r2SCAN run on Al_Cd-doped wurtzite CdS (P63mc, 6.25% of Cd sites, 1.2×10²¹ cm⁻³), regular array of uncharged dopant atoms, r2SCAN+rVV10-optimized cell of the undoped host, spin-orbit effects omitted (remark: the same calculation in HSE06 missed its lab check) finished: calculated change in the band gap on doping (between the host-like band edges) = -0.085 eV
r2SCAN run on InAlP2 (P-4m2) containing 1.4×10²¹ Ge atoms/cm³ in place of 12.5% of the In atoms, ordered alloy, neutral dopants in a periodic supercell, undoped r2SCAN lattice parameters, without SOC (remark: not checked against measurements) finished: calculated change in the band gap on doping (between the host-like band edges) = -0.043 eV